Crystal, Space group, Method, Result
AuVO4, "Cc, monoclinic", r2SCAN+rVV10, number of electrons in occupied 5d states per Au atom 8.7; occupied Au 5d band center relative to the valence band maximum -3.46 eV; number of electrons in occupied 3d states per V atom 3.0; occupied V 3d band center relative to the valence band maximum -3.38 eV; number of electrons in occupied 2p states per O atom 4.7; occupied O 2p band center relative to the valence band maximum -2.71 eV
K3Sb7O9S3, "P63, hexagonal", DFT-r2SCAN, number of electrons in occupied 3p states per K atom 6.0; occupied K 3p band center relative to the valence band maximum -13.38 eV; number of electrons in occupied 5s states per Sb atom 1.5; occupied Sb 5s band center relative to the valence band maximum -7.29 eV; number of electrons in occupied 5p states per Sb atom 1.8; occupied Sb 5p band center relative to the valence band maximum -4.30 eV
ZrTiNi2Sn2, Pm, DFT-r2SCAN, number of electrons in occupied 4d states per Zr atom 3.1; occupied Zr 4d band center relative to the valence band maximum -2.00 eV; number of electrons in occupied 3d states per Ti atom 2.9; occupied Ti 3d band center relative to the valence band maximum -1.46 eV; number of electrons in occupied 3d states per Ni atom 8.8; occupied Ni 3d band center relative to the valence band maximum -2.07 eV
WFe5, F-43m, DFT-r2SCAN, "number of electrons in occupied 5d states per W atom 5.1; tungsten 5d band centre (filled states only, Fermi level at zero) -3.14 eV; number of electrons in occupied 3d states per Fe atom 6.7; iron 3d band centre (filled states only, Fermi level at zero) -2.92 eV"
CsTl2NpI8, "P-1, triclinic", r2SCAN+U, "number of electrons in occupied 5p states per Cs atom 6.0; cesium 5p band centre (filled states only, Fermi level at zero) -8.46 eV; number of electrons in occupied 6s states per Tl atom 2.0; thallium 6s band centre (filled states only, Fermi level at zero) -4.81 eV; number of electrons in occupied 6p states per Tl atom 0.9; number of electrons in occupied 6d states per Np atom 2.3"
Rb2Al2Sb2O7, "P-3m1, trigonal", DFT-r2SCAN, number of electrons in occupied 5p states per Sb atom 1.7; occupied Sb 5p band center relative to the valence band maximum -2.75 eV; number of electrons in occupied 2p states per O atom 5.2; occupied O 2p band center relative to the valence band maximum -2.05 eV
Hf2MoSb, "P4/mmm, tetragonal", DFT-r2SCAN, "number of electrons in occupied 5p states per Sb atom 3.5; antimony 5p band centre (filled states only, Fermi level at zero) -4.03 eV"
MgNiTi(PO4)3, R3c, r2SCAN+U, "number of electrons in occupied 2p states per O atom 5.0; oxygen 2p band centre (filled states only, Fermi level at zero) -3.37 eV"